Computed values

Formula	Symmetry	System	Method	Remark	Energy of formation [eV]
CaMgGe	P4/nmm	neutral Ge interstitial, 48-atom cell, from the pure elements	HSE06 hybrid DFT	doubtful: it includes the strain energy of another functional's geometry	1.68
monoclinic ordered Sn$_{0.25}$Ge$_{0.75}$	C2, No. 5	neutral vacant Sn site (site 1 of 2), 36-atom supercell, Sn-rich conditions	SCAN	doubtful: it includes the strain energy of another functional's geometry	2.69
trigonal LaYCN$_2$O$_2$	P3m1, No. 156	neutral vacant O site (next to 1 La and 3 Y), pure-element reservoirs, 28-atom supercell	DFT (PBEsol)	-	6.52
monoclinic BaPtAs$_2$O$_8$	C2/m, No. 12	neutral vacant O site (site 3 of 3), pure-element reservoirs, 36-atom supercell	r2SCAN+D3(BJ)	-	2.43